Computed values

hexagonal Cs5LiTe3 (space group P-62m) (under 2 GPa) was studied in HSE06@PBE, where its theoretical band gap equals 2.0 eV.

orthorhombic PbBi2RuO6 (space group Pmm2) (under 8 GPa) was studied in optB86b-vdW, where its theoretical band gap equals 0.0 eV.